Computed values

Within GGA-PBEsol, trigonal Mg2GeO4 [#164] is found to have a directionally averaged hole effective mass (harmonic mean) of 5.399 m₀, a G_VRH of 62.77 GPa, a VRH-averaged elastic modulus E of 158.9 GPa, a c11 of 170.5 GPa and a c12 of 71.90 GPa. In the lab, Mg2GeO4 (spinel, Fd-3m) shows a shear modulus of 110 GPa (single crystal, 298 K).